| compound | theory | remark | ΔE_seg (reference: most stable solute site in bulk Ru, negative = segregation favored) [eV] |
|---|---|---|---|
| diffusion of Ag along the (11-22)[1-100] symmetric tilt GB in hcp Ru | PBEsol | the same calculation in r2SCAN missed its lab check | -0.45 |